Computed values

With r2SCAN on r2SCAN+rVV10 geometries, we obtain for a freestanding (-111)-oriented monoclinic ZrO$_{2}$ (P21/c) thin film with a thickness of 6 cation layers (H$_{2}$O-covered faces (2 per face), doped with 1 Sr on Zr sites and 1 O vacancy per 44 Å² cell, dopants at the film center) (remark: not checked against measurements; sensitive to the arrangement of H) a magnitude of the doping-induced change in the vacuum-level step of 0.05 eV.